hybrid DFT (HSE06) run on KAlSeTe (I212121) finished: cell volume per atom = 33.0 Å^3/atom
hybrid DFT (HSE06) run on Ag2Al2Cd3HgS8 (Pm) finished: cell volume per atom = 23.7 Å^3/atom